DFT results

Q: What does HSE06 give for wurtzite-structure ZnO with 4.17% cation-site occupancy by cerium and 4.17% charge-compensating metal-site vacancies (fully relaxed Zn$_{44}$Ce$_{2}$O$_{48}$ supercell, one special quasi-random structure) (remark: not checked against measurements)?
A: The longitudinal sound velocity v$_{33}$^D is 6.20 km/s.

Task: estimate the r²SCAN result for wurtzite Al0.67Sc0.33N with As on 8.33% of the anion sites (stress-free, one quasi-random Al32Sc16N44As4 cell).
Answer: longitudinal sound velocity v$_{33}$^D 8.78 km/s

Task: estimate the r²SCAN result for wurtzite ZnO alloyed with Na and In at 16.7% and 16.7% of the cation sites, respectively (fully relaxed Zn$_{32}$Na$_{8}$In$_{8}$O$_{48}$ supercell, one special quasi-random structure) (remark: not checked against measurements; the gap is narrow, which makes responses unsure).
Answer: longitudinal sound velocity v$_{33}$^D 5.36 km/s

Task: estimate the LDA result for wurtzite GaN alloyed with Be and Ge at 16.7% and 16.7% of the cation sites, respectively (fully relaxed Ga$_{32}$Be$_{8}$Ge$_{8}$N$_{48}$ supercell, one special quasi-random structure) (remark: not checked against measurements).
Answer: longitudinal sound velocity v$_{33}$^D 8.37 km/s